First-principles data

hauerite (MnS2) [Pa-3]
functional: r²SCAN
band gap pressure coefficient: -63.9 meV/GPa
theoretical hydrostatic deformation potential of the gap (dE_g/dlnV): 4.21 eV
theoretical volume deformation potential of the minimum direct band gap: 3.65 eV
normalized volume derivative of the magnetic moment, (V/M)(dM/dV): 0.24
hydrostatic bulk modulus: 65.9 GPa
expt.: bulk modulus = 76 GPa (hauerite, powder, isothermal, static compression)

KCO2N5 [No. 14]
functional: r²SCAN
band gap pressure coefficient: -62.0 meV/GPa
theoretical hydrostatic deformation potential of the gap (dE_g/dlnV): 0.83 eV
theoretical volume deformation potential of the minimum direct band gap: 0.87 eV
hydrostatic bulk modulus: 13.4 GPa

Ca3SbP [Cmcm]
functional: r2SCAN+rVV10
band gap pressure coefficient: -7.4 meV/GPa
theoretical hydrostatic deformation potential of the gap (dE_g/dlnV): 0.32 eV
theoretical volume deformation potential of the minimum direct band gap: -0.35 eV
hydrostatic bulk modulus: 43.7 GPa

CoCl2·H2O [No. 33]
functional: r2SCAN+U+rVV10
band gap pressure coefficient: -26.4 meV/GPa
theoretical hydrostatic deformation potential of the gap (dE_g/dlnV): 0.80 eV
theoretical volume deformation potential of the minimum direct band gap: 0.17 eV
normalized volume derivative of the magnetic moment, (V/M)(dM/dV): 0.00
hydrostatic bulk modulus: 30.3 GPa

InGaTeSe [No. 156]
functional: r2SCAN+rVV10
band gap pressure coefficient: -138 meV/GPa
theoretical hydrostatic deformation potential of the gap (dE_g/dlnV): 3.16 eV
theoretical volume deformation potential of the minimum direct band gap: 3.15 eV
hydrostatic bulk modulus: 23.0 GPa

yttrium metaborate (YB3O6) [No. 72]
functional: r²SCAN
band gap pressure coefficient: 39.9 meV/GPa
theoretical hydrostatic deformation potential of the gap (dE_g/dlnV): -5.95 eV
theoretical volume deformation potential of the minimum direct band gap: -6.54 eV
hydrostatic bulk modulus: 149 GPa

LaYCr2O8 [No. 119]
functional: r2SCAN+U
band gap pressure coefficient: 3.0 meV/GPa
theoretical hydrostatic deformation potential of the gap (dE_g/dlnV): -0.36 eV
theoretical volume deformation potential of the minimum direct band gap: -0.15 eV
normalized volume derivative of the magnetic moment, (V/M)(dM/dV): 0.27
hydrostatic bulk modulus: 121 GPa

NaFeS2 [No. 12]
functional: r2SCAN+rVV10
band gap pressure coefficient: -99.9 meV/GPa
theoretical hydrostatic deformation potential of the gap (dE_g/dlnV): 2.09 eV
theoretical volume deformation potential of the minimum direct band gap: 1.94 eV
normalized volume derivative of the magnetic moment, (V/M)(dM/dV): 0.30
hydrostatic bulk modulus: 20.9 GPa

Cu3PS4 [I-42m]
functional: r²SCAN
band gap pressure coefficient: 22.6 meV/GPa
theoretical hydrostatic deformation potential of the gap (dE_g/dlnV): -2.00 eV
theoretical volume deformation potential of the minimum direct band gap: -2.62 eV
hydrostatic bulk modulus: 88.7 GPa

Cu2MnSnSeS3 [No. 8]
functional: r²SCAN
band gap pressure coefficient: 28.6 meV/GPa
theoretical hydrostatic deformation potential of the gap (dE_g/dlnV): -1.98 eV
theoretical volume deformation potential of the minimum direct band gap: -1.98 eV
normalized volume derivative of the magnetic moment, (V/M)(dM/dV): 0.10
hydrostatic bulk modulus: 69.3 GPa

EuSc3(BO3)4 [No. 15]
functional: r²SCAN
band gap pressure coefficient: 26.6 meV/GPa
theoretical hydrostatic deformation potential of the gap (dE_g/dlnV): -3.83 eV
theoretical volume deformation potential of the minimum direct band gap: -4.10 eV
normalized volume derivative of the magnetic moment, (V/M)(dM/dV): 0.26
hydrostatic bulk modulus: 144 GPa

LuSeI [No. 59]
functional: r2SCAN+rVV10
band gap pressure coefficient: -153 meV/GPa
theoretical hydrostatic deformation potential of the gap (dE_g/dlnV): 2.33 eV
theoretical volume deformation potential of the minimum direct band gap: 2.33 eV
hydrostatic bulk modulus: 15.2 GPa

Sr3AlP3 [No. 64]
functional: r2SCAN+rVV10
band gap pressure coefficient: -20.4 meV/GPa
theoretical hydrostatic deformation potential of the gap (dE_g/dlnV): 1.09 eV
theoretical volume deformation potential of the minimum direct band gap: 1.09 eV
hydrostatic bulk modulus: 53.3 GPa

lead(II) oxide (PbO) [No. 87]
functional: r2SCAN+rVV10
band gap pressure coefficient: -138 meV/GPa
theoretical hydrostatic deformation potential of the gap (dE_g/dlnV): 2.77 eV
theoretical volume deformation potential of the minimum direct band gap: 3.79 eV
hydrostatic bulk modulus: 20.0 GPa
expt.: PbO (phase not stated): bulk modulus = 23.1 GPa

double perovskite Ca2MgTeO6
functional: r²SCAN
band gap pressure coefficient: 61.5 meV/GPa
theoretical hydrostatic deformation potential of the gap (dE_g/dlnV): -8.64 eV
theoretical volume deformation potential of the minimum direct band gap: -8.73 eV
hydrostatic bulk modulus: 141 GPa

holmium chromate (HoCrO4) [No. 98]
functional: r2SCAN+U
remark: 4f levels left out; 4f moments left out
band gap pressure coefficient: 1.8 meV/GPa
theoretical hydrostatic deformation potential of the gap (dE_g/dlnV): -0.26 eV
theoretical volume deformation potential of the minimum direct band gap: 0.15 eV
normalized volume derivative of the magnetic moment, (V/M)(dM/dV): 0.39
hydrostatic bulk modulus: 143 GPa

cubic barium titanate [No. 221]
functional: r²SCAN
band gap pressure coefficient: 13.9 meV/GPa
theoretical hydrostatic deformation potential of the gap (dE_g/dlnV): -2.51 eV
theoretical volume deformation potential of the minimum direct band gap: -1.42 eV
hydrostatic bulk modulus: 181 GPa
expt.: bulk modulus = 200 GPa (cubic perovskite)

BaIn2Se2S2 [No. 66]
functional: r2SCAN+rVV10
band gap pressure coefficient: 33.5 meV/GPa
theoretical hydrostatic deformation potential of the gap (dE_g/dlnV): -1.07 eV
theoretical volume deformation potential of the minimum direct band gap: -1.07 eV
hydrostatic bulk modulus: 31.9 GPa

Sr2Te3O8 [C2/c]
functional: r²SCAN
band gap pressure coefficient: -62.4 meV/GPa
theoretical hydrostatic deformation potential of the gap (dE_g/dlnV): 1.21 eV
theoretical volume deformation potential of the minimum direct band gap: 1.19 eV
hydrostatic bulk modulus: 19.4 GPa

Sc2CF2 [P-3m1]
functional: r2SCAN+rVV10
band gap pressure coefficient: 4.0 meV/GPa
theoretical hydrostatic deformation potential of the gap (dE_g/dlnV): -0.24 eV
theoretical volume deformation potential of the minimum direct band gap: -0.46 eV
hydrostatic bulk modulus: 60.5 GPa

RhGeSe [No. 4]
functional: r²SCAN
band gap pressure coefficient: 3.9 meV/GPa
theoretical hydrostatic deformation potential of the gap (dE_g/dlnV): -0.51 eV
theoretical volume deformation potential of the minimum direct band gap: -0.93 eV
hydrostatic bulk modulus: 129 GPa

Sr2VMoO6 [No. 67]
functional: r2SCAN+U
band gap pressure coefficient: -10.1 meV/GPa
theoretical hydrostatic deformation potential of the gap (dE_g/dlnV): 1.83 eV
normalized volume derivative of the magnetic moment, (V/M)(dM/dV): 0.57
hydrostatic bulk modulus: 180 GPa

HfTiMn2Ir2Al2 [No. 115]
functional: r²SCAN
band gap pressure coefficient: -3.2 meV/GPa
theoretical hydrostatic deformation potential of the gap (dE_g/dlnV): 0.52 eV
theoretical volume deformation potential of the minimum direct band gap: 0.80 eV
normalized volume derivative of the magnetic moment, (V/M)(dM/dV): 0.79
hydrostatic bulk modulus: 163 GPa

Ba2RhOF6 [Cc]
functional: r²SCAN
band gap pressure coefficient: -4.7 meV/GPa
theoretical hydrostatic deformation potential of the gap (dE_g/dlnV): 0.30 eV
theoretical volume deformation potential of the minimum direct band gap: 0.36 eV
normalized volume derivative of the magnetic moment, (V/M)(dM/dV): 0.53
hydrostatic bulk modulus: 64.5 GPa

ZrTiMoO6 [Pc]
functional: r2SCAN+U
band gap pressure coefficient: -8.9 meV/GPa
theoretical hydrostatic deformation potential of the gap (dE_g/dlnV): 1.97 eV
theoretical volume deformation potential of the minimum direct band gap: 1.97 eV
normalized volume derivative of the magnetic moment, (V/M)(dM/dV): 0.24
hydrostatic bulk modulus: 221 GPa

K3AsSe4 [No. 62]
functional: r2SCAN+rVV10
band gap pressure coefficient: -1.5 meV/GPa
theoretical hydrostatic deformation potential of the gap (dE_g/dlnV): 0.03 eV
theoretical volume deformation potential of the minimum direct band gap: 0.03 eV
hydrostatic bulk modulus: 17.6 GPa

Sr2La3PaN6 [No. 12]
functional: r²SCAN
band gap pressure coefficient: -37.6 meV/GPa
theoretical hydrostatic deformation potential of the gap (dE_g/dlnV): 4.19 eV
theoretical volume deformation potential of the minimum direct band gap: 4.19 eV
hydrostatic bulk modulus: 111 GPa

CuInHfSe3 [No. 11]
functional: r²SCAN
band gap pressure coefficient: -26.8 meV/GPa
theoretical hydrostatic deformation potential of the gap (dE_g/dlnV): 0.91 eV
theoretical volume deformation potential of the minimum direct band gap: 0.66 eV
hydrostatic bulk modulus: 34.0 GPa

YSbO4 [No. 14]
functional: r²SCAN
band gap pressure coefficient: 38.3 meV/GPa
theoretical hydrostatic deformation potential of the gap (dE_g/dlnV): -5.93 eV
theoretical volume deformation potential of the minimum direct band gap: -5.18 eV
hydrostatic bulk modulus: 155 GPa

Ba3InRh2O9 [No. 194]
functional: r²SCAN
band gap pressure coefficient: 2.7 meV/GPa
theoretical hydrostatic deformation potential of the gap (dE_g/dlnV): -0.34 eV
normalized volume derivative of the magnetic moment, (V/M)(dM/dV): 0.17
hydrostatic bulk modulus: 127 GPa

Tl2Cu2Hf3Se8 [No. 12]
functional: r2SCAN+rVV10
band gap pressure coefficient: -18.0 meV/GPa
theoretical hydrostatic deformation potential of the gap (dE_g/dlnV): 0.63 eV
theoretical volume deformation potential of the minimum direct band gap: 0.45 eV
hydrostatic bulk modulus: 34.8 GPa

C8H16Mn3N6O16 [No. 2]
functional: r2SCAN+U+rVV10
band gap pressure coefficient: -152 meV/GPa
theoretical hydrostatic deformation potential of the gap (dE_g/dlnV): 3.84 eV
theoretical volume deformation potential of the minimum direct band gap: 4.04 eV
normalized volume derivative of the magnetic moment, (V/M)(dM/dV): 0.01
hydrostatic bulk modulus: 25.3 GPa